| formula | space group | theory | result |
|---|---|---|---|
| Sr8N4S | F-43m | r2SCAN+rVV10 | electrons per atom (filled shells, N 2p) 4.8; band centre from the valence band top (filled shells, N 2p) -1.58 eV; electrons per atom (filled shells, S 3p) 5.4; band centre from the valence band top (filled shells, S 3p) -3.52 eV |
| CaNiRh | Imma | r2SCAN | electrons per atom (filled shells, Ni 3d) 8.9; band centre from the Fermi level (filled shells, Ni 3d) -1.59 eV; electrons per atom (filled shells, Rh 4d) 8.6; band centre from the Fermi level (filled shells, Rh 4d) -2.22 eV |
| Ti2VO4 | Fdd2 | r2SCAN+U | electrons per atom (filled shells, Ti 3d) 2.2; band centre from the valence band top (filled shells, Ti 3d) -3.67 eV; electrons per atom (filled shells, V 3d) 3.5; band centre from the valence band top (filled shells, V 3d) -1.75 eV; electrons per atom (filled shells, O 2p) 5.0; band centre from the valence band top (filled shells, O 2p) -5.54 eV |
| barium thiocyanate (Ba(SCN)2) | C2/c | r2SCAN | electrons per atom (filled shells, Ba 5p) 6.0; band centre from the valence band top (filled shells, Ba 5p) -11.30 eV; electrons per atom (filled shells, C 2p) 2.1; band centre from the valence band top (filled shells, C 2p) -3.78 eV; electrons per atom (filled shells, N 2p) 3.8; band centre from the valence band top (filled shells, N 2p) -3.09 eV |
| Y12Fe6Sn | Im-3 | r2SCAN | electrons per atom (filled shells, Y 4d) 2.1; band centre from the Fermi level (filled shells, Y 4d) -1.48 eV; electrons per atom (filled shells, Fe 3d) 6.8; band centre from the Fermi level (filled shells, Fe 3d) -2.23 eV; electrons per atom (filled shells, Sn 5s) 1.4; band centre from the Fermi level (filled shells, Sn 5s) -7.59 eV |
| GdIr4B4 | P42/n | r2SCAN | electrons per atom (filled shells, B 2p) 2.5; band centre from the Fermi level (filled shells, B 2p) -5.42 eV |
| AlAm3S6 | Cmc21 | r2SCAN | electrons per atom (filled shells, Al 3p) 1.6; electrons per atom (filled shells, Am 6d) 1.9; electrons per atom (filled shells, Am 5f) 6.4; band centre from the Fermi level (filled shells, Am 5f) -1.04 eV; electrons per atom (filled shells, S 3p) 4.6; band centre from the Fermi level (filled shells, S 3p) -2.79 eV |
| CeHg4Pb | P6/mmm | r2SCAN | electrons per atom (filled shells, Ce 5d) 2.6; band centre from the Fermi level (filled shells, Ce 5d) -2.68 eV; electrons per atom (filled shells, Ce 4f) 1.3; band centre from the Fermi level (filled shells, Ce 4f) -0.35 eV; electrons per atom (filled shells, Hg 5d) 9.9; band centre from the Fermi level (filled shells, Hg 5d) -7.66 eV |
| C3H10NBr | P21/m | r2SCAN+rVV10 | electrons per atom (filled shells, Br 4p) 5.7; band centre from the valence band top (filled shells, Br 4p) -0.29 eV |
| Sc2RhCuIn4 | Amm2 | r2SCAN | electrons per atom (filled shells, Sc 3d) 1.8; band centre from the Fermi level (filled shells, Sc 3d) -1.71 eV; electrons per atom (filled shells, Rh 4d) 8.5; band centre from the Fermi level (filled shells, Rh 4d) -2.40 eV; electrons per atom (filled shells, Cu 3d) 9.7; band centre from the Fermi level (filled shells, Cu 3d) -3.49 eV |
| K2WBr4Cl2 | C2/m | r2SCAN+U+rVV10 | electrons per atom (filled shells, K 3p) 6.0; band centre from the valence band top (filled shells, K 3p) -12.68 eV; electrons per atom (filled shells, W 5d) 4.3; electrons per atom (filled shells, Br 4p) 5.5; band centre from the valence band top (filled shells, Br 4p) -2.02 eV; electrons per atom (filled shells, Cl 3p) 5.5 |
| Fr2LiNbSe4 | Fddd | r2SCAN+rVV10 | electrons per atom (filled shells, Nb 4d) 4.0; electrons per atom (filled shells, Se 4p) 4.8; band centre from the valence band top (filled shells, Se 4p) -1.38 eV |
| FeMoCl6 | P-31c | r2SCAN+U+rVV10 | electrons per atom (filled shells, Fe 3d) 5.8; band centre from the valence band top (filled shells, Fe 3d) -6.31 eV; electrons per atom (filled shells, Mo 4d) 4.5; band centre from the valence band top (filled shells, Mo 4d) -2.55 eV; electrons per atom (filled shells, Cl 3p) 5.4; band centre from the valence band top (filled shells, Cl 3p) -2.41 eV |
| Cs2BaPb2Se4 | C2/m | r2SCAN+rVV10 | electrons per atom (filled shells, Pb 6p) 1.9; electrons per atom (filled shells, Se 4p) 4.9; band centre from the valence band top (filled shells, Se 4p) -1.46 eV |
| Rb2Mn(SO4)F3 | P21/c | r2SCAN+U | electrons per atom (filled shells, O 2p) 4.9; band centre from the valence band top (filled shells, O 2p) -3.27 eV; electrons per atom (filled shells, F 2p) 5.7; band centre from the valence band top (filled shells, F 2p) -3.72 eV |
| Y4CuIn | C2/c | r2SCAN | electrons per atom (filled shells, Y 4d) 2.0; band centre from the Fermi level (filled shells, Y 4d) -1.35 eV; electrons per atom (filled shells, Cu 3d) 9.6; band centre from the Fermi level (filled shells, Cu 3d) -3.46 eV; electrons per atom (filled shells, In 5s) 1.2; band centre from the Fermi level (filled shells, In 5s) -5.72 eV |
| K3YTe2O9 | P63/mmc | r2SCAN | electrons per atom (filled shells, Te 5p) 1.3; band centre from the valence band top (filled shells, Te 5p) -5.07 eV; electrons per atom (filled shells, O 2p) 5.0; band centre from the valence band top (filled shells, O 2p) -2.11 eV |
| YPt5Al | P4/mmm | r2SCAN | electrons per atom (filled shells, Y 4d) 2.2; band centre from the Fermi level (filled shells, Y 4d) -3.08 eV; electrons per atom (filled shells, Pt 5d) 9.0; band centre from the Fermi level (filled shells, Pt 5d) -2.86 eV; electrons per atom (filled shells, Al 3p) 2.2; band centre from the Fermi level (filled shells, Al 3p) -3.77 eV |
| Ca2Pt3ZnGe4 | P-4m2 | r2SCAN | electrons per atom (filled shells, Ge 4p) 3.2; band centre from the Fermi level (filled shells, Ge 4p) -3.61 eV |
| Ag3In4 | P-3 | r2SCAN | electrons per atom (filled shells, Ag 4d) 9.8; band centre from the Fermi level (filled shells, Ag 4d) -5.33 eV; electrons per atom (filled shells, In 5s) 1.3; band centre from the Fermi level (filled shells, In 5s) -5.12 eV; electrons per atom (filled shells, In 5p) 2.0; band centre from the Fermi level (filled shells, In 5p) -3.45 eV |
| YZrZn3 | Cmcm | r2SCAN | electrons per atom (filled shells, Y 4d) 2.7; band centre from the Fermi level (filled shells, Y 4d) -1.93 eV; electrons per atom (filled shells, Zr 4d) 3.3; band centre from the Fermi level (filled shells, Zr 4d) -1.34 eV; electrons per atom (filled shells, Zn 3d) 9.9; band centre from the Fermi level (filled shells, Zn 3d) -7.22 eV |
| NH4Zr2(PO4)3 | R3c | r2SCAN | electrons per atom (filled shells, P 3p) 1.0; band centre from the valence band top (filled shells, P 3p) -4.97 eV; electrons per atom (filled shells, O 2p) 5.0; band centre from the valence band top (filled shells, O 2p) -2.63 eV |
| VRe2Se4 | P1 | r2SCAN | electrons per atom (filled shells, V 3d) 3.9; band centre from the valence band top (filled shells, V 3d) -2.11 eV; electrons per atom (filled shells, Re 5d) 5.7; band centre from the valence band top (filled shells, Re 5d) -3.20 eV; electrons per atom (filled shells, Se 4p) 4.4; band centre from the valence band top (filled shells, Se 4p) -3.53 eV |
| La6Mg3N | R-3m | r2SCAN | electrons per atom (filled shells, La 5d) 2.4; band centre from the Fermi level (filled shells, La 5d) -1.21 eV; electrons per atom (filled shells, La 4f) 0.1; band centre from the Fermi level (filled shells, La 4f) -1.22 eV; electrons per atom (filled shells, N 2p) 3.8; band centre from the Fermi level (filled shells, N 2p) -3.53 eV |